DFT results

formula & case & method & remark & IR int. loss (normalized per cell, height-matched single line) [km/mol] \\
\hline
OH-terminated α-cristobalite SiO₂(101) with 4.9 single Si-OH groups per nm² & loss peak (mostly the umbrella of CH3 bonded to Si) in the infrared difference spectrum (after less before, reacting groups only, field normal to the surface, 20 cm-1 line width) of the step O-SiMe3* + AlMe3 → O-AlMe2* + SiMe4 (earlier: SiMe3(NMe2) binds at O-H and loses NMe2 as HNMe2), simulation cell of 1.6 nm² & r2SCAN+rVV10 & not checked against measurements; the product may have lower forms & 15 \\
otherwise clean Si(001)-2×1 & loss peak (mostly the Ge-H stretch of GeH bonded to Ge and two Si) in the infrared difference spectrum (after less before, reacting groups only, field normal to the surface, 20 cm-1 line width) of the step Cl* + H* → HCl(g) (at the two atoms of one dimer (Ge-Cl and Ge-H)), 2.4 nm² cell & r2SCAN+rVV10 & not checked against measurements; the product may have lower forms & 17 \\
amorphous Si3N4 with 4.3 NH2 and 4.3 NH per nm² & loss peak (mostly the symmetric N-H stretch of NH2 bonded to Si) in the infrared difference spectrum (after less before, reacting groups only, field normal to the surface, 20 cm-1 line width) of the step N-H* + HfCl4 → N-HfCl3* + HCl, 1.2 nm² cell & r2SCAN+rVV10 & not checked against measurements; one small patch, and a learned potential made the glass; the product may have lower forms & 2.1 \\